Simulation summary

compound & space group & case & theory & lattice parameter along the a axis [Å] & c-axis length [Å] & average nearest-neighbor distance at the 4-coordinate dopant site [Å] & relative variation of the volume per atom [%] \\
\hline
LiBrF₄ & I4̄ & S(Br) defect, dopant: S, 25% & hybrid DFT (HSE06) & 6.520 & 4.584 & 1.757 & -1.742 \\